Calculated properties

| crystal | symmetry | method | net spin moment [μ_B/atom] |
|---|---|---|---|
| Ra₂AlNbO₆ | Fm3̄m, No. 225 | r2SCAN meta-GGA | 0.00 |
| Li4WO5 | P-1 | r2SCAN meta-GGA | 0.00 |